First-principles data

Compound; Symmetry; System; Theory; Remark; Phonon thermal conductivity at 300 K with the defect's mass mismatch but unchanged force constants [W/m·K]
3C-SiC; F-43m; S on the C site, charge state +2, free-carrier scattering neglected, defect concentration 1 × 10²⁰ cm⁻³; HSE06 (partly with r2SCAN force constants) + T-matrix and Boltzmann transport; "the same calculation in r2SCAN missed its lab check on dopants that give free carriers; may not be converged in the phonon mesh"; 414